Simulation summary

Calculations on InTaO4 (P2/c) (on the lattice of GdTaO4) with GGA-PBE yield a mean nearest-neighbor separation of 2.002 Å and a mean bond length between the In site and its 8 nearest neighbours of 2.487 Å.

With GGA-PBE, we obtain for tetragonal BaSrTi2O6 (P4/mmm) (+0.8% [001] uniaxial strain) a unit cell dimension a of 3.976 Å, a c-axis length of 8.027 Å, a crystallographic density Dx of 5.454 g/cm^3, a mean nearest-neighbor separation of 2.148 Å, a minimum first-shell distance around Ti of 1.963 Å and a maximum first-shell Ti–neighbour separation r_max of 2.051 Å.

Calculations on orthorhombic Co2NiRh2CuAl6 (Pmm2) with MACE-MPA-0 (machine-learned potential) yield a bulk modulus of 180 GPa.

With SevenNet-l3i5 (machine-learned potential), we obtain for rhombohedral Nb5C2N3 (R-3m) (biaxial ε∥ = +2.4%, (0001) plane) a mean atomic volume of 11.5 Å3/atom.

Calculations on tetragonal Ti2AuCuSi4 (P-4m2) (under 5 GPa pressure) with r²SCAN yield a calculated band gap of 0.00 eV.

With HSE, we obtain for tetragonal Al5P2As3 (I-4m2) (+2% [100] uniaxial strain, lateral dimensions fixed) a calculated direct band gap of 2.193 eV.

With r²SCAN, we obtain for monoclinic Ge3Si (C2/m) a mean atomic volume of 22.1 Å3/atom.

With GGA-PBE, we obtain for orthorhombic TiVGe4 (F222) a bulk modulus of 113 GPa.

With GGA-PBE, we obtain for trigonal Co11Pd3 (P3m1) a density of states N(E) averaged over approximately EF ± 0.4 eV of 0.938 states/eV per atom, a spin polarization ratio near the Fermi energy of -59.67 % and a maximum atom-resolved spin moment of 1.745 μB.

Calculations on rhombohedral Li16Nb2N8O (R-3) with HSE06@PBE yield a calculated direct band gap of 4.634 eV.

With PET-OMat-S (machine-learned potential), we obtain for rhombohedral HfSi4C5 (R3m) a bulk modulus of 188 GPa.

Calculations on orthorhombic Ni4GeSi3 (Cmc2_1) with AM05 yield a mean atomic volume of 12.1 Å3/atom.

With PET-OMat-S+D3(BJ) (machine-learned potential), we obtain for trigonal HfZr3Se8 (P-3m1) (biaxial ε∥ = -0.8%, (0001) plane) (remark: without LO-TO splitting) a highest phonon wavenumber at q = 0 (without LO–TO splitting) of 258 cm^-1.

Calculations on tetragonal YCoGa5 (P4/mmm) (under 3 GPa pressure) with GGA-PBE yield a lowest zone-centre optic mode frequency (negative when imaginary) of 87.51 cm^-1.

Calculations on rhombohedral Ti2Pt2GeSi (R3m) (biaxial ε∥ = +2%, (11-20) plane) with GGA-PBEsol yield a mean atomic volume of 17.3 Å3/atom.

With PET-MAD-S 1.6 (machine-learned potential), we obtain for trigonal AlGaP2 (P3m1) a mean atomic volume of 20.4 Å3/atom.

Calculations on monoclinic BaGa2As2 (P2_1/c) (under 4.5 GPa pressure) with GGA-PBEsol yield a calculated direct band gap of 1.198 eV.

With GGA-PBEsol, we obtain for rhombohedral perovskite KNbO3 a crystallographic density Dx of 4.659 g/cm^3, a mean nearest-neighbor separation of 2.072 Å, a unit cell dimension a of 5.657 Å, a c-axis length of 6.946 Å and a shortest interatomic distance involving Nb of 1.902 Å. When KNbO3 (rhombic, Amm2) is measured, the density is 4.64 g/cm³.

With SevenNet-l3i5 (machine-learned potential), we obtain for tetragonal HfSe2 (I4_1/amd) (remark: without LO-TO splitting) a highest phonon wavenumber at q = 0 (without LO–TO splitting) of 188 cm^-1.

Calculations on monoclinic GaAlO3 (Cm) ((001) biaxial strain, ε∥ = +1.5%, ε⊥ = 0) with GGA-PBEsol yield a strain energy per atom of 5.294 meV/atom and an average in-plane stress (σxx + σyy)/2 (tensile > 0) of 5.985 GPa.

With GGA-PBE, we obtain for tetragonal Cd2SSe (P4/mmm) a formation enthalpy of -0.48 eV atom⁻¹.

With GGA-PBE, we obtain for Ti5C2N3 (R-3m) (+2% biaxial strain in the (0001) plane) a density of states N(E) averaged over approximately EF ± 0.2 eV of 0.305 states/eV per atom.

With GGA-PBE, we obtain for hexagonal LaFe9P5 (P6_3/mmc) a unit cell dimension a of 6.713 Å and a c-axis length of 9.998 Å.

With PET-OMat-S (machine-learned potential), we obtain for Ru2GeSi (P4/mmm) (remark: without LO-TO splitting) a highest phonon wavenumber at q = 0 (without LO–TO splitting) of 264 cm^-1.